Task: estimate the DFT (PBEsol) result for Ni (Fm-3m) (in shear on (111) along [-1-12], other stresses relaxed) (remark: this method missed its lab check; in PBEsol an instability sets in before the peak).
Answer: theoretical shear strength at the first true-stress peak 18.1 GPa and τ$_{ideal}$/G 0.216